crystal, space group, case, method, remark, ΔEf [eV]
YMo₂Si₂C, P4/mmm, "neutral Y self-interstitial, 48-atom cell, from the pure elements", r²SCAN, -, 4.7
Sc3AuO6, P-1, "neutral O vacancy (next to 4 Sc), 30-atom cell, from the pure elements", r²SCAN, -, 3.1
Hf2Ta3VC6, P3m1, "neutral C vacancy (site 2 of 6), 48-atom cell, from the pure elements", TM, doubtful: it includes the strain energy of another functional's geometry, 1.3
Cd4Hg2S3Te3, P1, "neutral Te-on-Cd antisite (site 2 of 4), 24-atom cell, from the pure elements", BLYP, -, 2.4